Compound	Space group	Case	Functional	(+/−) thermodynamic transition level above the valence band edge [eV]	(+/−) thermodynamic transition level below the conduction band edge [eV]
ilmenite-type MgGeO₃	R3̄, rhombohedral	H interstitial defect	DD-RSH-CAM	6.63	1.05